* Cu3Ti5(110) slab [P4/mmm, #123], slab: large: learned potential, on a structure that it relaxed and DFT didn't fluorine adsorption energy predicted by a machine-learning interatomic potential on a structure optimised by the potential rather than by DFT -2.48 eV